DFT results

CoNi2Si6 in P-3m1, (11-20) surface, 7.6 Å film; PBE (remark: doubtful: it includes the strain energy of another functional's geometry); surface energy: 1.38 J/m2